First-principles data

[r²SCAN+rVV10 shifted to the HSE06 gap] orthorhombic Fr₄KCl₅ (Immm): direct absorption onset at α = 1 μm⁻¹ = 5.77 eV, calculated excess of the optical onset over the energy gap = 0.16 eV, direct absorption onset at α = 10 μm⁻¹ = 6.59 eV, coefficient of direct absorption for 589 nm light = 0.00 per μm, ideal solar cell efficiency for a 0.5 μm thick absorber with direct absorption only = 0.0 %
[r2SCAN] YTaON2 (P-1): formation enthalpy = -2.23 eV atom⁻¹
[r²SCAN+rVV10] CsTlCl3 (I4/m): formation enthalpy = -1.62 eV atom⁻¹
[r2SCAN] olivine Tm₂ZnS₄: elastic stiffness C44 = 34.5 GPa, elastic stiffness C55 = 34.1 GPa, elastic stiffness C66 = 31.6 GPa